Computed values

crystal & space group & system & functional & remark & result \\
\hline
B-Ta2O5 & C2/c & Sb on Ta's site & HSE06 & - & emission width at 300 K (electron capture at charge +1) 0.75 eV \\
a-InGaZnO (In:Ga:Zn = 10:1:1) & - & O atom (neighbours Ga at 1.86 Å (which has 4 O), In at 2.06 Å (5 O), In at 2.17 Å (3 O); 3.22 Å from the defect) at an O vacancy (charge 0; the missing O was bonded to 3 In; nearest metals In at 1.4 Å, In at 2.1 Å, In at 2.2 Å, In at 3.2 Å and In at 3.6 Å), 1 eV broadening, energies calibrated against the measured ZnO peak & r2SCAN with a full core hole & not checked against measurements; a learned potential made the glass & peak cross-section of the O K-edge absorption (1st of 3 peaks) 1.06 Mb; peak cross-section of the O K-edge absorption (2nd of 3 peaks) 0.67 Mb; peak cross-section of the O K-edge absorption (3rd of 3 peaks) 0.62 Mb \\